Relaxed structures from a DFT study of interstitial H near the interface of Si3N4 on the polar faces of GaN

They can include metastable forms and reference structures, such as a clean host or a free molecule. Learned potentials proposed many of the starting structures, and made any amorphous part.

A periodic cell (Ga150H43N292Si100, charge +1), relaxed in HSE06:
585
Lattice="11.0371 11.4701 0 -11.9201 11.4701 0 -0.2932 -0.2245 23.9293" pbc="T T T"
H -4.231 10.304 0.019
H 7.244 10.33 0.02
N -1.759 12.706 0.444
N 9.716 12.706 0.441
N 0.003 6.634 0.502
N -0.411 18.105 0.536
N -2.297 4.41 0.678
N -2.73 15.875 0.675
N -5.766 16.444 0.727
N 0.741 3.562 0.809
N 5.28 8.124 0.843
N 2.176 8.905 0.783
N -0.94 9.643 0.788
N -7.173 11.089 0.77
N 4.307 11.103 0.773
N -4.925 13.439 0.813
N 6.551 13.445 0.814
N -8.071 14.175 0.807
N 3.398 14.192 0.833
N 0.323 15.042 0.83
N 5.687 16.457 0.757
N 1.723 20.334 0.836
N -1.382 21.113 0.789
N -3.183 7.362 0.92
N -6.217 8.083 0.896
N -10.235 11.909 0.86
N 1.245 11.921 0.856
N 2.613 17.253 0.881
N -3.614 18.835 0.926
N -4.061 10.406 1.007
N 7.419 10.419 1.008
N 3.05 5.794 1.18
Ga -3.177 13.972 1.25
Ga 4.872 6.306 1.309
Ga 1.696 7.126 1.27
Ga -1.368 7.855 1.348
Ga -2.251 10.981 1.319
Ga 9.233 10.979 1.32
Ga 8.294 13.974 1.253
Ga -1.78 19.316 1.35
Ga 0.388 1.67 1.362
Ga 2.541 3.969 1.404
Ga -0.54 4.878 1.408
Ga 0.831 10.211 1.393
Ga -5.39 11.742 1.446
Ga -0.041 13.165 1.361
Ga -6.223 14.644 1.404
Ga 5.247 14.652 1.407
Ga -0.963 16.351 1.41
Ga 4.31 17.736 1.415
Ga 1.339 18.505 1.366
Ga 0.398 21.655 1.395
Ga -3.64 5.566 1.452
Ga -7.564 9.339 1.493
Ga 3.922 9.363 1.488
Ga 6.088 11.755 1.452
Ga -8.54 12.359 1.451
Ga 2.935 12.386 1.452
Ga 2.142 15.56 1.464
Ga -4.05 17.034 1.452
Ga -4.487 8.621 1.561
Ga 7.018 8.636 1.56
Ga 3.039 5.842 3.205
N 0.356 1.755 3.339
N -2.679 2.512 3.27
N -0.505 4.842 3.33
N 4.882 6.351 3.318
N 1.645 7.151 3.289
N -1.378 7.852 3.309
N -2.261 10.944 3.298
N 9.222 10.946 3.299
N -0.09 13.221 3.338
N -3.125 13.981 3.268
N -0.953 16.309 3.333
N -1.814 19.323 3.312
N 2.561 3.982 3.375
N -3.602 5.555 3.374
N -7.571 9.371 3.412
N 3.908 9.366 3.405
N 0.813 10.135 3.363
N -5.389 11.673 3.399
N 6.091 11.672 3.404
N -8.443 12.43 3.402
N 3.034 12.423 3.404
N -6.273 14.745 3.363
N 5.212 14.738 3.368
N 2.128 15.476 3.406
N -4.042 17.024 3.373
N 4.374 17.793 3.385
N 1.249 18.566 3.352
N 0.373 21.601 3.366
N -4.479 8.619 3.464
N 7.006 8.624 3.461
Ga 0.799 3.52 4.009
Ga -2.269 4.275 3.981
Ga -0.059 6.609 4.015
Ga -3.134 7.34 4.017
Ga 2.121 8.881 4.025
Ga -0.952 9.655 3.977
Ga -4.025 10.433 4.009
Ga 7.459 10.439 4.011
Ga -10.237 11.928 3.987
Ga 1.239 11.935 3.986
Ga -1.83 12.713 3.993
Ga 9.65 12.714 3.995
Ga -4.908 13.472 3.955
Ga 6.57 13.475 3.958
Ga -8.017 14.213 4.037
Ga 3.46 14.211 4.029
Ga 0.361 14.987 3.998
Ga -2.705 15.742 3.981
Ga -5.812 16.506 4.018
Ga 5.66 16.505 4.02
Ga 2.582 17.281 3.979
Ga -0.493 18.076 4.017
Ga -3.566 18.811 4.016
Ga 1.68 20.336 4.024
Ga -1.389 21.123 3.979
Ga -6.252 8.088 4.059
Ga 5.236 8.099 4.06
Ga -7.135 11.162 4.057
Ga 4.344 11.167 4.058
H 3.001 5.707 5.19
N -2.259 4.28 5.932
N -0.95 9.649 5.936
N -4.918 13.464 5.928
N 6.566 13.46 5.929
N -2.706 15.747 5.931
N 2.58 17.278 5.945
N -1.394 21.12 5.938
N -1.388 1.226 5.957
N 0.812 3.513 5.963
N -5.362 5.035 5.96
N -0.062 6.586 5.961
N -3.136 7.346 5.957
N -6.252 8.098 5.991
N 5.225 8.093 5.991
N -9.349 8.878 5.971
N 2.13 8.873 5.971
N -4.025 10.418 5.959
N 7.453 10.417 5.96
N -7.135 11.161 5.999
N 4.342 11.157 5.999
N -10.232 11.932 5.961
N 1.246 11.931 5.959
N -1.829 12.696 5.955
N -8.022 14.216 5.985
N 3.461 14.215 5.978
N 0.367 14.984 5.952
N -5.809 16.509 5.959
N -0.509 18.055 5.962
N -3.58 18.817 5.957
N 3.018 5.791 6.193
Ga 0.373 1.726 6.63
Ga -2.717 2.496 6.588
Ga -0.5 4.791 6.603
Ga -3.595 5.555 6.567
Ga -6.695 6.301 6.6
Ga -1.383 7.882 6.605
Ga -4.477 8.628 6.579
Ga 7.008 8.631 6.582
Ga -7.584 9.371 6.614
Ga 3.895 9.374 6.622
Ga -10.671 10.152 6.622
Ga 0.805 10.161 6.624
Ga -2.264 10.915 6.612
Ga 9.215 10.913 6.614
Ga -5.36 11.682 6.601
Ga 6.118 11.683 6.602
Ga -8.472 12.427 6.628
Ga 3.004 12.439 6.623
Ga -0.063 13.207 6.623
Ga -3.159 13.965 6.586
Ga -6.247 14.716 6.601
Ga 5.232 14.717 6.593
Ga 2.135 15.497 6.599
Ga -0.94 16.262 6.592
Ga -4.029 17.024 6.567
Ga 1.271 18.557 6.594
Ga -1.817 19.35 6.604
Ga 2.559 3.955 6.685
Ga 4.839 6.316 6.658
Ga 1.671 7.125 6.65
N -2.72 2.499 8.539
N -3.598 5.566 8.502
N -6.691 6.289 8.545
N -4.482 8.628 8.521
N 6.994 8.628 8.524
N -3.163 13.969 8.537
N -6.256 14.71 8.55
N 5.225 14.708 8.542
N -0.929 16.262 8.542
N -4.042 17.035 8.502
N 1.274 18.559 8.535
N 0.387 1.728 8.6
N 2.573 4.004 8.612
N -0.485 4.792 8.551
N 4.797 6.292 8.584
N 1.71 7.095 8.571
N -1.37 7.904 8.553
N -7.587 9.357 8.552
N 3.891 9.355 8.558
N -10.664 10.149 8.591
N 0.816 10.149 8.592
N -2.264 10.909 8.571
N 9.213 10.91 8.573
N -5.373 11.666 8.561
N 6.106 11.666 8.561
N -8.474 12.436 8.581
N 3.004 12.437 8.576
N -0.054 13.2 8.594
N 2.135 15.49 8.556
N -1.814 19.375 8.551
Ga -2.276 4.301 9.134
Ga -3.147 7.355 9.125
Ga -6.245 8.081 9.143
Ga -2.714 15.771 9.131
Ga -0.496 18.072 9.14
Ga -3.587 18.825 9.126
Ga -1.396 1.227 9.199
Ga -5.351 5.018 9.159
Ga 3.013 5.8 9.225
Ga -0.064 6.601 9.161
Ga 5.237 8.091 9.165
Ga -9.346 8.859 9.222
Ga 2.133 8.869 9.243
Ga -4.036 10.398 9.191
Ga 7.442 10.399 9.194
Ga -7.159 11.138 9.181
Ga 4.319 11.144 9.182
Ga -1.834 12.699 9.194
Ga -4.926 13.449 9.193
Ga 6.55 13.451 9.19
Ga -8.015 14.209 9.245
Ga 3.455 14.223 9.216
Ga 0.392 14.987 9.24
Ga -5.784 16.482 9.181
Ga 2.571 17.271 9.2
Ga 0.821 3.508 9.271
Ga -0.934 9.681 9.288
Ga -10.214 11.911 9.287
Ga 1.264 11.916 9.283
Ga -1.375 21.149 9.287
N -3.134 7.375 11.039
N -3.578 18.845 11.04
N -1.417 1.242 11.137
N -2.279 4.338 11.057
N -5.336 4.981 11.108
N -0.062 6.632 11.074
N -6.232 8.043 11.078
N 5.246 8.047 11.094
N -7.198 11.088 11.116
N 4.28 11.09 11.116
N -1.857 12.712 11.133
N -2.721 15.809 11.054
N -5.776 16.449 11.124
N 2.564 17.272 11.144
N -0.502 18.104 11.059
N 3.006 5.802 11.162
N -9.333 8.831 11.178
N 2.147 8.834 11.193
N -4.049 10.392 11.16
N 7.429 10.393 11.162
N -4.926 13.43 11.158
N 6.552 13.431 11.156
N -8.019 14.221 11.191
N 3.455 14.226 11.169
N 0.388 14.999 11.235
N 0.825 3.525 11.257
N -0.925 9.741 11.32
N -10.203 11.895 11.265
N 1.276 11.896 11.261
N -1.368 21.211 11.318
Ga -2.706 2.563 11.702
Ga -0.522 4.865 11.669
Ga -3.608 5.62 11.72
Ga -6.681 6.247 11.707
Ga 4.801 6.248 11.72
Ga -1.391 7.897 11.741
Ga -4.481 8.583 11.707
Ga 7.001 8.586 11.715
Ga -5.443 11.625 11.719
Ga 6.035 11.628 11.721
Ga -3.144 14.033 11.7
Ga -0.958 16.336 11.654
Ga -4.045 17.091 11.724
Ga -1.83 19.364 11.735
Ga 1.673 7.052 11.829
Ga -7.547 9.276 11.75
Ga 3.932 9.283 11.765
Ga -0.088 13.183 11.845
Ga -6.249 14.682 11.791
Ga 5.224 14.685 11.776
Ga 1.233 18.52 11.817
Ga 0.35 1.705 11.858
Ga 2.605 4.049 11.935
Ga -2.351 11.002 11.866
Ga 9.127 11 11.868
Ga -8.43 12.424 11.872
Ga 3.048 12.433 11.861
Ga 2.164 15.522 11.922
Ga -10.55 10.101 12.009
Ga 0.928 10.106 12.014
H 0.204 1.505 13.399
H 3.301 12.581 13.445
H -0.23 12.987 13.388
H -8.179 12.572 13.456
N -2.531 2.947 13.554
N -0.683 5.194 13.597
N -3.394 5.767 13.634
N -6.462 6.087 13.602
N 5.017 6.089 13.613
N -1.486 7.811 13.635
N -4.497 8.268 13.596
N 6.982 8.269 13.601
N -5.809 11.478 13.553
N 5.667 11.477 13.554
N -2.972 14.417 13.551
N -1.121 16.664 13.587
N -3.833 17.238 13.637
N -1.926 19.28 13.631
N 1.396 7.127 13.748
N -7.422 8.669 13.742
N 0.956 18.597 13.739
N 2.951 4.272 13.809
N 4.057 8.671 13.752
N 2.509 15.74 13.799
N -2.891 11.465 13.937
N 8.586 11.465 13.94
N -6.341 14.593 13.882
N 5.136 14.593 13.872
H -0.017 4.531 14.02
N -9.913 9.809 13.959
N 1.566 9.81 13.963
H -0.454 16.001 14.009
Si -2.325 4.567 14.085
H -7.214 9.602 14.127
H 4.265 9.602 14.14
H -5.372 14.847 14.104
H 6.105 14.846 14.091
Si -2.762 16.037 14.081
Si -3.08 7.407 14.152
Si -5.985 7.596 14.193
Si 5.495 7.598 14.201
Si -3.52 18.878 14.155
Si -0.223 6.831 14.27
Si -0.662 18.3 14.264
Si -7.366 16.107 14.368
Si 4.112 16.107 14.359
H 0.455 2.651 14.468
Si 2.381 8.333 14.488
H -2.152 10.971 14.486
H 9.325 10.97 14.488
H 0.016 14.12 14.462
Si 1.94 19.802 14.48
Si -4.514 11.175 14.622
Si 6.962 11.176 14.625
Si -6.308 12.8 14.589
Si 5.167 12.802 14.587
Si -3.076 13.182 14.715
Si 8.4 13.182 14.717
N 0.556 3.393 15.162
N 0.117 14.863 15.155
Si 2.178 3.903 15.277
Si -10.579 10.592 15.255
Si 0.898 10.592 15.258
N -4.654 12.838 15.29
N 6.821 12.84 15.289
Si 1.738 15.375 15.27
N -10.393 12.269 15.51
N 1.083 12.268 15.512
N -0.803 10.641 15.68
N -2.709 15.789 15.746
N -1.243 22.113 15.679
N -2.272 4.318 15.75
N 2.929 14.206 15.846
N -1.373 1.832 15.911
N -5.786 7.639 15.904
N 5.694 7.641 15.911
N -3.012 7.847 15.858
N -4.889 10.166 15.923
N 6.59 10.169 15.929
N -7.257 11.93 15.904
N 4.219 11.931 15.904
N -1.813 13.302 15.91
N -8.552 14.206 15.853
N -3.452 19.321 15.86
N -0.391 6.78 16.017
N -0.832 18.25 16.013
N -7.216 16.294 16.098
N 4.261 16.295 16.09
Si -0.862 3.454 16.176
N -8.674 8.036 16.169
N 2.805 8.036 16.176
Si -1.299 14.925 16.17
Si -0.094 0.799 16.282
Si -0.536 12.269 16.284
Si -8.894 12.642 16.279
Si 2.583 12.644 16.28
H -2.432 5.105 16.364
N 1.95 5.247 16.409
Si -4.443 8.579 16.434
Si 7.038 8.582 16.439
H -2.868 16.575 16.36
N 1.508 16.719 16.401
Si -1.674 7.576 16.898
Si -7.102 7.922 16.898
Si 4.378 7.924 16.903
N -10.188 10.023 16.894
N 1.289 10.021 16.897
Si -6.204 10.857 16.913
Si 5.273 10.861 16.918
Si -2.113 19.047 16.897
Si -7.386 14.802 16.987
Si 4.092 14.805 16.983
H -5.508 13.512 17.06
H 5.971 13.514 17.066
Si 3.445 5.386 17.208
Si 0.492 5.744 17.154
Si 3.002 16.858 17.202
Si 0.052 17.215 17.152
Si -0.362 10.191 17.299
Si -0.802 21.662 17.298
N -7.231 9.57 17.52
N 4.247 9.573 17.525
N -0.409 4.209 17.617
Si -8.965 9.158 17.594
Si 2.514 9.16 17.598
N -0.847 15.678 17.612
N -6.232 13.813 17.717
N 5.244 13.817 17.719
H -4.666 6.039 17.837
H -5.109 17.519 17.841
N -1.174 8.906 17.938
N -9.325 12.817 17.926
N 2.149 12.821 17.925
N -1.615 20.378 17.936
N -0.14 0.308 18.004
N -0.583 11.776 18.005
N -2.077 6.424 18.091
N 4.063 6.693 18.104
N -4.393 8.761 18.148
N -2.517 17.897 18.089
N 3.621 18.163 18.099
N 3.502 3.996 18.21
N 7.084 8.763 18.154
N -5.067 11.58 18.167
N 6.402 11.584 18.176
N 3.057 15.469 18.203
H -9.874 12.077 18.334
H 1.596 12.083 18.332
N 0.605 6.741 18.587
H -3.16 13.604 18.644
N 0.162 18.211 18.585
H 8.296 13.611 18.691
Si -3.548 5.984 18.794
Si -3.988 17.458 18.793
Si -4.105 10.352 18.873
Si 7.367 10.356 18.877
Si -9.246 14.19 18.936
Si 2.234 14.194 18.936
Si -1.852 15.354 19.046
N -1.825 2.204 19.123
Si -1.413 3.885 19.053
Si -6.008 12.732 19.141
N -2.265 13.672 19.12
Si 5.459 12.742 19.151
N -3.118 4.422 19.344
N -9.367 8.839 19.328
N 2.114 8.842 19.334
N -3.561 15.889 19.326
Si -1.112 0.678 19.415
Si -0.91 6.509 19.373
Si -1.551 12.148 19.419
Si -1.351 17.978 19.374
N -2.498 10.666 19.499
N 8.978 10.667 19.497
Si -1.367 9.292 19.637
Si -1.811 20.761 19.633
Si -4.977 8.119 19.709
Si 6.505 8.118 19.716
Si 4.281 6.273 19.819
Si 3.834 17.741 19.818
Si 1.607 7.261 19.929
N -6.937 11.393 19.942
Si 1.163 18.729 19.931
N 1.3 3.024 19.962
N 4.538 11.394 19.957
N 0.864 14.496 19.967
N -0.542 4.975 20.08
N -8.114 13.755 20.128
N 3.38 13.756 20.113
N -0.988 16.442 20.075
N -3.984 6.854 20.242
N -6.487 16.367 20.176
N 4.987 16.369 20.174
N -4.42 18.321 20.247
N 2.568 5.856 20.273
N -1.583 7.768 20.318
N -6.583 7.92 20.263
N 4.898 7.917 20.272
N -4.835 9.746 20.311
N 6.64 9.747 20.316
N 2.124 17.326 20.268
N -2.024 19.239 20.316
Si -4.37 4.041 20.434
N -5.525 13.94 20.353
N 5.957 13.944 20.363
Si -4.803 15.5 20.419
N -9.779 11.779 20.498
N 1.701 11.785 20.505
Si 1.134 4.653 20.602
N -0.022 9.882 20.589
Si -9.759 10.053 20.568
Si 1.722 10.06 20.573
Si 0.688 16.125 20.609
N -0.467 21.353 20.583
Si -7.023 14.826 20.739
Si -6.693 9.73 20.792
Si 4.785 9.735 20.799
Si -8.143 12.187 20.787
Si 3.334 12.199 20.796
Si 4.455 14.83 20.753
Si 1.134 1.59 21.042
N -0.485 0.928 21.137
H -0.38 10.695 21.104
N -0.926 12.399 21.137
Si 0.693 13.068 21.051
H -0.823 22.164 21.101
Si -2.796 7.367 21.459
N 0.695 7.355 21.543
H 0.157 8.22 21.494
Si -3.227 18.835 21.465
N 0.256 18.829 21.544
H -0.291 19.688 21.492
N -8.335 9.881 21.66
N 3.142 9.88 21.673
Si -4.214 10.083 21.909
Si 7.265 10.081 21.912
N -4.123 4.295 22.173
N -3.545 11.739 22.153
N 7.93 11.739 22.15
N -4.541 15.754 22.156
N 0.784 4.827 22.322
N -1.947 6.012 22.342
N -3.282 8.731 22.322
N 8.197 8.73 22.324
N 0.335 16.298 22.319
N -5.945 10.138 22.394
N 5.533 10.139 22.402
N -7.401 15.099 22.402
N 4.072 15.102 22.409
N -2.373 17.491 22.358
Si -1.672 1.248 22.496
N 1.676 2.296 22.528
N -1.364 3.027 22.512
H -4.348 12.281 22.487
H 7.126 12.286 22.473
N -7.837 12.393 22.461
N 3.635 12.409 22.471
Si -2.109 12.721 22.5
N 1.236 13.769 22.536
N -1.792 14.496 22.521
H -5.991 6.119 22.557
H 5.496 6.103 22.552
Si -0.191 6.224 22.603
Si -0.606 17.703 22.638
Si -2.521 4.389 22.829
Si -2.938 15.859 22.827
Si -7.422 10.814 22.946
Si -6.108 16.17 22.9
Si 5.338 16.191 22.934
Si 0.364 3.341 23.013
Si 4.058 10.832 22.95
Si -8.485 13.857 23.012
Si 2.985 13.876 23.041
Si -0.058 14.82 23.038
H 1.948 8.738 23.695
H -1.304 9.404 23.698
H 1.484 20.11 23.745
H -1.743 20.872 23.699
H -3.53 7.303 23.841
H -6.469 7.912 23.808
H 5.052 8.022 23.761
H -3.951 18.774 23.846
